Calculated properties

clean W(110), surface W atom (bonded to 10 W, and to N of the adsorbate; level with the adsorbate-free surface's top heavy atom; one of 2 alike) beside reacted NH2 (split into NH (on W) and H (on W)), surface concentration Γ = 0.88 nm⁻² | PBEsol ΔSCF on r²SCAN+rVV10 geometries (remark: its lab check passed, but had no case like this; other products may be lower) | BE(W 4f7/2) relative to the Fermi edge with single-line experimental calibration: 31.23 eV | W 4f7/2 BE shift from the substrate signal: -0.16 eV